formula & theory & Zr-C separation at the saddle point for the dissociating bond [angstrom] & imaginary frequency of the transition state (magnitude, rigid slab) [cm⁻¹] & q_Bader(ads) at the TS [e] & zero-point vibrational energy correction to the forward reaction barrier [eV] \\
\hline
reaction Zr(cyclo[CCHCHCHCH])(N(CH3)2)3* → Zr(N(CH3)2)3* + cyclo[CCHCHCHCH]* on Al-terminated D023-ZrAl3(110) & rev-vdW-DF2 & 3.38 & 68 & -1.83 & -0.01 \\